First-principles data

| Crystal | Symmetry | Method | Remark | Result |
|---|---|---|---|---|
| CeAuSn | P63/mmc | r2SCAN | - | resistivity times mean free path along worst axis 117 ×10⁻¹⁶ Ω m² |
| IrCa2Sr3 | C2/c | r2SCAN+rVV10 | - | formation energy -0.1 eV per atom |
| GaPt9Fe2 | P4/mmm | r2SCAN | - | net magnetic moment 0.0 μB per atom |
| HgHo2O4 | C2/m | r2SCAN | - | elastic constant (C44) 37.6 GPa; elastic constant (C55) 59.4 GPa; elastic constant (C66) 68.2 GPa; elastic constant (C15) -36.1 GPa; elastic constant (C25) -26.3 GPa; elastic constant (C35) -2.4 GPa |
| AgGdBaPo3 | Cmcm | r2SCAN+rVV10 | - | net magnetic moment 0.0 μB per atom |
| SnAg2BaGe | I4mm | r2SCAN | - | interband ε2 (3 eV) 9.8; interband ε2 (5 eV) 6.8 |
| MgAgGe2O6 | C2/c | r2SCAN | - | largest spin moment within a sphere 0.46 μB |
| Au4GeP10 | R3m | r2SCAN | - | computed band gap with spin-orbit coupling 0.00 eV |
| Sn5Yb3 | Cmcm | r2SCAN | - | plasma frequency 2.60 eV; rms Fermi velocity 3.45 ×10⁵ m/s; resistivity times mean free path 27.2 ×10⁻¹⁶ Ω m²; lowest plasma frequency 2.30 eV; highest plasma frequency 2.85 eV; resistivity times mean free path along best axis 24.3 ×10⁻¹⁶ Ω m² |
| MgFeRh4Al2 | P4/mmm | r2SCAN | - | unscreened plasma energy of free electrons 4.23 eV; least unscreened plasma energy over polarisations 3.79 eV; lowest plasmon 19.48 eV; sunlight absorbed by an opaque piece 45 %; daylight through a 10 nm film 20 %; width of hyperbolic range 0.00 eV |
| Co2ScGeC | Cmcm | r2SCAN | - | electrons per atom (filled shells, Ge 4p) 3.1; band centre from the Fermi level (filled shells, Ge 4p) -4.03 eV; electrons per atom (filled shells, C 2p) 3.3; band centre from the Fermi level (filled shells, C 2p) -4.54 eV |
| PuRbSe4 | P4/nbm | r2SCAN+rVV10 | - | nearest neighbours (Se–Se) 2.40 Å; nearest neighbours (Pu–Se) 3.02 Å; nearest neighbours (Rb–Se) 3.53 Å |
| Co3MnSi4 | R3 | r2SCAN | - | bulk modulus 229 GPa |
| Al3Rh2Ca2 | C2/m | r2SCAN | metallic, and in good metals electrons carry most of the heat | bulk over shear modulus 1.90; longitudinal sound speed 5.41 km/s; transverse sound speed 3.01 km/s; mean sound speed 3.35 km/s; Debye temperature 368 K; minimum lattice thermal conductivity 0.87 W/(m K) |
| Sc2Se | C2/m | r2SCAN | - | unscreened plasma energy of free electrons 2.41 eV; least unscreened plasma energy over polarisations 1.85 eV; lowest plasmon 10.22 eV; sunlight absorbed by an opaque piece 55 %; daylight through a 10 nm film 35 %; width of hyperbolic range 0.00 eV |
| RbK2(CO3)2 | R-3m | r2SCAN | - | magnetisation 0.061 T; spin polarisation at Fermi level -100 % |
| Cr3PtB3 | Cmcm | r2SCAN | - | mean Bader charge (Cr) 0.97 e; mean Bader charge (Pt) -1.15 e; mean Bader charge (B) -0.59 e |
| SnInY4O | Cmcm | r2SCAN | - | resistivity times mean free path along worst axis 44.0 ×10⁻¹⁶ Ω m²; spin polarisation of current 45 % |
| MgCuAgAu | P4/nmm | r2SCAN | - | field gradient Vzz (Mg) 0.45 ×10²¹ V/m²; field gradient's asymmetry (Mg) 0.00; quadrupole coupling size (Mg) 2.16 MHz; highest NQR line (Mg) 0.648 MHz; field gradient Vzz (Cu) 0.54 ×10²¹ V/m²; field gradient's asymmetry (Cu) 0.00 |
| Ba2AuZnGe2 | P-6m2 | r2SCAN | metallic, and in good metals electrons carry most of the heat | bulk over shear modulus 1.74; longitudinal sound speed 3.59 km/s; transverse sound speed 2.05 km/s; mean sound speed 2.27 km/s; Debye temperature 223 K; minimum lattice thermal conductivity 0.46 W/(m K) |
| C10H12Cl2CuO6 | C2/c | r2SCAN+rVV10 | - | hole mass (at 2° from c) 8.1 m_e |
| ThCu2Rb2Te4 | C2/m | r2SCAN+rVV10 | - | gap slope with pressure -67.9 meV/GPa; computed gap slope with log volume 2.15 eV; computed least direct gap slope with log volume 2.15 eV; hydrostatic bulk modulus 31.7 GPa |
| Pt6CoGe | Fmmm | r2SCAN | - | nearest neighbours (Co–Pt) 2.65 Å; nearest neighbours (Pt–Ge) 2.65 Å; nearest neighbours (Pt–Pt) 2.73 Å |
| InTi5Se8 | C2/m | r2SCAN | - | nearest neighbours (Ti–Se) 2.49 Å; nearest neighbours (In–Se) 3.46 Å |